Computed values

MACE-MPA-0 (machine-learned potential) predicts that GaNi2Sb (space group Pmn21) (+1.2% uniaxial strain parallel to [001]) has a cell volume per atom of 15.6 Å3/atom.